Computed values

clean (110) facet of W, reaction MoO2Cl2 → MoO2Cl* + Cl* at a full inhibitor layer of butanethiol (bound by BuSH → C4H9* + S* + ½ H2; 2.7 per nm²), less one molecule per cell,, in-plane cell area 1.48 nm², pressure of the gas 10 Pa; transition-state theory on optB88-vdW//r²SCAN+rVV10 (remark: not checked against measurements; an upper limit; with estimated vibrations); log10 of the reaction probability at 400 °C 0.0
clean TiN(100), reaction Ru(chd)(CO)3 → C9H7O3Ru* + H* (by C-H scission, on the surface's metal atoms; Ru(chd)(CO)3 = tricarbonyl(1,3-cyclohexadiene)ruthenium) at a full inhibitor layer of bis(dimethylamino)dimethylsilane (bound by SiMe2(NMe2)2 → SiC4H12N* + C2H6N*; 1.1 per nm²), less one molecule per cell,, in-plane cell area 1.78 nm², pressure of the gas 10 Pa; transition-state theory on optB88-vdW//r²SCAN+rVV10 (remark: not checked against measurements; no saddle was found; the products lie above the transition state; with estimated vibrations); log10 of the reaction probability at 250 °C -2.6
clean (0001) facet of Ru, reaction MoO2Cl2 → MoO2Cl* + Cl*, in-plane cell area 1.01 nm², pressure of the gas 10 Pa; transition-state theory on optB88-vdW//r²SCAN+rVV10 (remark: r2SCAN+rVV10 missed its lab check on sticking probabilities; an upper limit; no saddle was found); log10 of the reaction probability at 250 °C 0.0
clean a-HfO2 surface, reaction [C2H6N]* + HfCl4 → Cl* + [C2H6N]HfCl3* at a full inhibitor layer of (dimethylamino)trimethylsilane (bound by SiMe3(NMe2) → SiC3H9* + C2H6N*; 0.8 per nm²), in-plane cell area 1.19 nm², pressure of the gas 10 Pa; transition-state theory on rev-vdW-DF2//r²SCAN+rVV10 (remark: not checked against measurements; a higher saddle may lie on the way; an upper limit; one patch of a glass that a learned potential made; with estimated vibrations); log10 of the reaction probability at 250 °C 0.0